Computed values

CuPSe2 (Pnma); r2SCAN meta-GGA; g(E_F) 0.34 per eV per atom
C₁₅H₁₆BrNO₅ (No. 2); r2SCAN+rVV10; first-neighbor distance r(C–H) 1.08 Å; first-neighbor distance r(C–O) 1.21 Å; first-neighbor distance r(O–N) 1.22 Å; minimum C–C interatomic distance 1.35 Å; first-neighbor distance r(C–Br) 1.91 Å
TiVSe2I2 (Imm2); r2SCAN+rVV10; electron effective mass m_e* along the a direction 3.5 m_e; electron effective mass along b 17 m_e; electron effective mass along c 46 m_e
La3Ir4Sn4 (I-43m); r2SCAN meta-GGA; bulk modulus B 123 GPa
Dy₃FeGaSe₇ (No. 173); r2SCAN meta-GGA; n-type DOS effective mass 7.0 m_e; effective density of states in the conduction band at room temperature 4.6e+20 cm⁻³; splitting between the lowest CB and the next like-spin CB 0.20 eV; hole effective mass 3.3 m_e; hole density-of-states effective mass 3.0 m_e; hole effective density of states (Nv) at room temperature 1.3e+20 cm⁻³
Rb₂Mg₃F₈ (No. 12); r2SCAN meta-GGA; calculated minimum direct energy gap 7.13 eV
Rb₂FePu₃O₁₂ (No. 12); r2SCAN meta-GGA; magnetization M 0.56 μB/atom
NaTl₂AlF₆ (No. 166); r2SCAN meta-GGA; energy separation ΔE to the next valence band 0.01 eV
Ni₆SnTe₂ (No. 107); r2SCAN meta-GGA; ρ × λ (worst axis) 48.2 ×10⁻¹⁶ Ω m²; transport spin polarization P_t 13 %
Mn₂Ru₃Al (No. 65); r2SCAN meta-GGA; average QTAIM charge of Mn 0.71 e; average QTAIM charge of Ru -1.14 e; average QTAIM charge of Al 2.00 e
C3H10N2O2 (Pna21); r2SCAN+rVV10; energy separation ΔE to the next valence band 0.00 eV
Fe2Ni (Cmcm); r2SCAN meta-GGA; avg. Bader vol. (Fe) 11.3 Å^3; avg. Bader vol. (Ni) 12.2 Å^3
orthorhombic perovskite terbium scandate; r2SCAN meta-GGA; energy separation ΔE to the next valence band 0.04 eV
Ti₄MnIr (No. 123); r2SCAN meta-GGA; real part ε_1 of the complex permittivity for 633 nm light 5.4; imaginary dielectric function ε_2(633 nm) 29
Tl₂CaSnO₆ (No. 146); r2SCAN meta-GGA; average electron effective mass 0.26 m_e
Zr3AuIn2 (P4/mmm); r2SCAN meta-GGA; In 5p electron count per atom (filled states) 2.3; occupied In 5p band centre relative to E_F -2.79 eV